[ωB97M-V//ωB97X-D3(BJ)] gaseous WHCl4: ground-state spin multiplicity = 2
[ωB97M-V//ωB97X-D3(BJ)] gaseous IrO2H2⁺, cation of: dihydridodioxoiridium: ground-state spin multiplicity = 1
[ωB97M-V//ωB97X-D3(BJ)] gaseous Ru(CO)3(NMe3)⁺, cation of: tricarbonyl(trimethylamine)ruthenium: ground-state spin multiplicity = 2
[ωB97M-V//ωB97X-D3(BJ)] gaseous RuBr2(CO)4⁺, cation of: dibromotetracarbonylruthenium: ground-state spin multiplicity = 2
[ωB97M-V//ωB97X-D3(BJ)] gaseous Ru(cyclo[C(C(CH3)2)CHCHC(CH3)CHCH])(chd), chd: 1,3-cyclohexadiene: ground-state spin multiplicity = 2
[ωB97M-V//ωB97X-D3(BJ)] gaseous W(NO)⁻, anion of: nitrosyltungsten (remark: a ground state's spin is unsure; spin-contaminated): ground-state spin multiplicity = 3
[ωB97M-V//ωB97X-D3(BJ)] gaseous LuS⁺, cation of: lutetium monosulfide: ground-state spin multiplicity = 1
[ωB97M-V//ωB97X-D3(BJ)] gaseous IrMe3, name: trimethyliridium: ground-state spin multiplicity = 1
[ωB97M-V//ωB97X-D3(BJ)] gaseous AlH(vinyl)⁻, anion of: hydrido(vinyl)aluminium: ground-state spin multiplicity = 1
[ωB97M-V//ωB97X-D3(BJ)] gaseous CrOBr2⁺, cation of: dibromooxochromium (remark: spin-contaminated): ground-state spin multiplicity = 2
[ωB97M-V//ωB97X-D3(BJ)] gaseous Mg(OMe)⁻, anion of: methoxomagnesium: ground-state spin multiplicity = 1
[ωB97M-V//ωB97X-D3(BJ)] gaseous TaEtCl3⁻, anion of: trichloro(ethyl)tantalum (remark: a ground state's spin is unsure): ground-state spin multiplicity = 3
[ωB97M-V//ωB97X-D3(BJ)] gaseous TiCp2Cl⁻, anion of: chlorobis(cyclopentadienyl)titanium: ground-state spin multiplicity = 3
[ωB97M-V//ωB97X-D3(BJ)] gaseous ReF6: ground-state spin multiplicity = 2
[ωB97M-V//ωB97X-D3(BJ)] gaseous CrOCl2, name: dichlorooxochromium: ground-state spin multiplicity = 3
[ωB97M-V//ωB97X-D3(BJ)] gaseous SnCl: ground-state spin multiplicity = 2